Calculated properties

Formula & Space group & Case & Theory & Remark & Result \\
\hline
tetragonal SrCuIn$_3$ & I4mm & Sr-site Ba, substitution level 1/5 & PET-OMat-S (machine-learned potential) & - & energy of substitution -0.09 eV \\
monoclinic CuCd$_2$InSe$_4$ (010) & Cm & 8.4 Å slab & HISS & - & electron affinity (EA) 4.01 eV \\
monoclinic Ta$_2$Mn$_2$NbNi & C2/m & - & HSE06 & - & density of states N(E) averaged over approximately E$_F$ ± 0.4 eV 0.608 states/eV per atom; Ta$_2$Nb$_3$Ni–Ta$_2$Mn$_3$Ni mixing energy (R$\bar{3}$m endmembers as reference) 3.274 meV atom⁻¹ \\
trigonal LaRhIn & P31m & neutral vacancy on the In sublattice, cell size N$_{atoms}$ = 27 & mTASK & - & density of states N(E) averaged over approximately E$_F$ ± 0.4 eV 0.618 states/eV per atom \\
La6NbO12 & R-3 & - & r2SCAN & - & V/N 16.1 A^3/atom \\
Hf6RhSn2 & P-62m & Nb substituting for Hf (13-fold site), 1 in 18 & N12 & - & density of states N(E) averaged over approximately E$_F$ ± 0.4 eV 0.779 states/eV per atom \\
Na2TlPO4 & I-42m & - & MACE-MPA-0 (machine-learned potential) & - & compression modulus 48 GPa \\
trigonal YAgSe$_2$ (11$\bar{2}$0) & P$\bar{3}$m1 & 4.0 Å slab & HISS & - & calculated electronic band gap 2.72 eV \\
orthorhombic Nb$_3$V$_2$Ru$_3$ & Amm2 & - & MS-PBEl & doubtful: it includes the strain energy of another functional's geometry & V$_5$Ru$_3$–Nb$_5$Ru$_3$ mixing energy (Cmmm endmembers as reference) 31.92 meV atom⁻¹ \\
rhombohedral Ca$_3$ZnMnO$_6$ & R$\bar{3}$c & Zn-site Mg, substitution level 1/4 & HSE06 & not the ground state & calculated max. energy gap near E$_F$ 4.261 eV; calculated gap between the highest occupied and lowest unoccupied levels 4.261 eV; total magnetic moment per cell 12 μB; largest on-site spin moment 2.739 μB \\
Pt2Al & - & (100) film, about 11 Å thick & HSE06 & - & work function φ 4.61 eV \\
monoclinic TlZnCl$_3$ & C2/m & - & PBEsol & - & cell parameter a 12.04 Å; b lattice parameter 9.315 Å; lattice parameter c 4.853 Å \\
rhombohedral Sc$_4$In$_3$AlN$_8$ & R3m & Sc-site Hf (site 1 of 4), 25% Hf substitution & r2SCAN & - & cell parameter a 3.191 Å; lattice parameter c 62.84 Å; average distance from the dopant site to its 6 nearest neighbors 2.250 Å; change in cell volume per atom 0.792 % \\
Heusler YCu$_2$In (110) & - & 9.2 Å slab & HSE06 & - & calculated electronic band gap 0.00 eV \\
SrLaCuTe3 & P21/m & - & PBEsol & - & Debye temperature from elastic wave velocities 182.4 K \\
Ta2NbW5 & Pmm2 & - & PBEsol & - & density of states N(E) averaged over approximately E$_F$ ± 0.4 eV 0.789 states/eV per atom \\
LaCoPdP$_2$ & - & (110) slab, approximately 8 Å in thickness, {100}-oriented in the parent tetragonal frame, iron in place of the outermost cobalt & PBEsol & - & density of states N(E) averaged over approximately E$_F$ ± 0.2 eV 0.698 states/eV per atom; spin polarization around the Fermi energy -22.36 %; largest on-site spin moment 1.696 μB \\
orthorhombic Ta$_3$MoS$_6$Se$_2$ & Imm2 & neutral vacancy on the Ta sublattice (next to 4 S and 2 Se), pure-element reservoirs, 24-atom supercell & PET-OMat-S (machine-learned potential) & doubtful: it includes the strain energy of another functional's geometry & energy of formation 5.64 eV \\
tetragonal MnFe$_8$ (110) & I4/mmm & 11.8 Å slab & PBEsol & - & work function φ 4.97 eV \\
tetragonal Tl$_2$CdGeS$_4$ (100) & I$\bar{4}$2m & 11.5 Å slab & MGGAC & - & calculated electronic band gap 1.58 eV \\
VWTa$_2$S$_8$ & #25 & neutral fluorine at an interstitial site (F$_{\mathrm{i}}$), 24-atom cell, μ$_i$ = μ$_i$(pure element) & HSE06+D3(BJ) & doubtful: it includes the strain energy of another functional's geometry & energy of formation -1.20 eV \\
TaMnNi3Rh3 & Amm2 & - & MACE-MPA-0 (machine-learned potential) & - & ΔE$_f$ -0.31 eV/atom \\
monoclinic Ba$_2$SrCaS$_4$ & P2/m & - & PBEsol & - & transverse elastic wave velocity in the polycrystal 2.763 km/s; Debye temperature from elastic wave velocities 300.9 K \\
tetragonal LaCu$_2$Zn$_2$ & I4/mmm & - & MS1 & - & density of states N(E) averaged over approximately E$_F$ ± 0.4 eV 0.618 states/eV per atom \\